Calculated properties

NaSbBr6 (R-3), (0001) surface by band alignment in G0W0 (on r²SCAN's bands) => ionisation energy by G0W0 8.82 eV, electron affinity by G0W0 6.03 eV